Calculated properties

formula	space group	theory	result
TlBiBr4	C2/c	r²SCAN+rVV10	mean Bader basin volume (Tl) 33.5 Å³; mean Bader basin volume (Bi) 22.1 Å³; mean Bader basin volume (Br) 40.0 Å³
TlAuSe	Pmma	r²SCAN+rVV10	mean Bader basin volume (Tl) 28.3 Å³; mean Bader basin volume (Au) 24.5 Å³; mean Bader basin volume (Se) 28.9 Å³
Ta2Ni3Ir3	Pmmm	r2SCAN	mean Bader basin volume (Ta) 11.8 Å³; mean Bader basin volume (Ni) 11.1 Å³; mean Bader basin volume (Ir) 17.2 Å³
Sc2CuSi3	Fmmm	r2SCAN	mean Bader basin volume (Sc) 11.4 Å³; mean Bader basin volume (Cu) 16.9 Å³; mean Bader basin volume (Si) 19.6 Å³
La5Ru2Ga	I4/mcm	r2SCAN	mean Bader basin volume (La) 26.2 Å³; mean Bader basin volume (Ru) 27.1 Å³; mean Bader basin volume (Ga) 36.4 Å³
TiNb2Sn	P42/mmc	r2SCAN	mean Bader basin volume (Ti) 13.0 Å³; mean Bader basin volume (Nb) 18.4 Å³; mean Bader basin volume (Sn) 24.1 Å³
LaPd4Au	F-43m	r2SCAN	mean Bader basin volume (La) 19.1 Å³; mean Bader basin volume (Pd) 17.1 Å³; mean Bader basin volume (Au) 22.3 Å³
KAg5S3	P-62c	r2SCAN	mean Bader basin volume (K) 20.6 Å³; mean Bader basin volume (Ag) 20.9 Å³; mean Bader basin volume (S) 26.3 Å³
Co2Ga3	P-3m1	r2SCAN	mean Bader basin volume (Co) 12.6 Å³; mean Bader basin volume (Ga) 14.0 Å³
Yb2Pd2In	P4/mbm	r2SCAN	mean Bader basin volume (Yb) 16.3 Å³; mean Bader basin volume (Pd) 24.7 Å³; mean Bader basin volume (In) 26.9 Å³
Zr4SnN2S	P-6m2	r2SCAN	mean Bader basin volume (Zr) 13.7 Å³; mean Bader basin volume (Sn) 28.3 Å³; mean Bader basin volume (N) 12.8 Å³; mean Bader basin volume (S) 20.8 Å³
orthorhombic Cs2CdI4	Pnma	r²SCAN+rVV10	mean Bader basin volume (Cs) 42.0 Å³; mean Bader basin volume (Cd) 22.5 Å³; mean Bader basin volume (I) 56.3 Å³
DyNiAl	P-62m	r2SCAN	mean Bader basin volume (Dy) 16.7 Å³; mean Bader basin volume (Ni) 22.7 Å³; mean Bader basin volume (Al) 14.0 Å³
Ra2BeSb2	Ibam	r²SCAN+rVV10	mean Bader basin volume (Ra) 35.4 Å³; mean Bader basin volume (Be) 4.9 Å³; mean Bader basin volume (Sb) 52.4 Å³
Cu3Au8Al2	Cmmm	r2SCAN	mean Bader basin volume (Cu) 11.0 Å³; mean Bader basin volume (Au) 22.2 Å³; mean Bader basin volume (Al) 5.6 Å³
LiSrBrCl2	P21/m	r²SCAN+rVV10	mean Bader basin volume (Li) 3.8 Å³; mean Bader basin volume (Sr) 19.1 Å³; mean Bader basin volume (Br) 41.3 Å³; mean Bader basin volume (Cl) 33.9 Å³
MgSb3	Pmm2	r²SCAN+rVV10	mean Bader basin volume (Mg) 7.8 Å³; mean Bader basin volume (Sb) 34.9 Å³
NiAlW2O8	P1	r²SCAN+U	mean Bader basin volume (Ni) 8.6 Å³; mean Bader basin volume (Al) 3.3 Å³; mean Bader basin volume (W) 9.2 Å³; mean Bader basin volume (O) 11.7 Å³
ScAg4	I4/m	r2SCAN	mean Bader basin volume (Sc) 11.2 Å³; mean Bader basin volume (Ag) 19.4 Å³
Y2CrC2	C2/m	r2SCAN	mean Bader basin volume (Y) 15.6 Å³; mean Bader basin volume (Cr) 16.2 Å³; mean Bader basin volume (C) 17.1 Å³
Pd2Ag	C2/m	r2SCAN	mean Bader basin volume (Pd) 15.8 Å³; mean Bader basin volume (Ag) 15.4 Å³
BaFe2As2	I4/mmm	r2SCAN	mean Bader basin volume (Ba) 26.5 Å³; mean Bader basin volume (Fe) 13.5 Å³; mean Bader basin volume (As) 27.0 Å³
Sc2Ni3Rh3	Pmmm	r2SCAN	mean Bader basin volume (Sc) 9.2 Å³; mean Bader basin volume (Ni) 13.1 Å³; mean Bader basin volume (Rh) 17.4 Å³
K3LiHg2F9	P-3m1	r2SCAN	mean Bader basin volume (K) 20.1 Å³; mean Bader basin volume (Li) 2.9 Å³; mean Bader basin volume (Hg) 16.0 Å³; mean Bader basin volume (F) 15.4 Å³